r2SCAN+rVV10 run on Rb4Zr6CCl18 (C2/m) finished: elastic constant (C46) = 0.1 GPa
r2SCAN run on Ca2Pd5In (I4/mmm) finished: elastic constant (C11) = 160 GPa, elastic constant (C12) = 59.1 GPa, elastic constant (C13) = 88.4 GPa, elastic constant (C33) = 143 GPa, elastic constant (C44) = 59.5 GPa, elastic constant (C66) = 41.1 GPa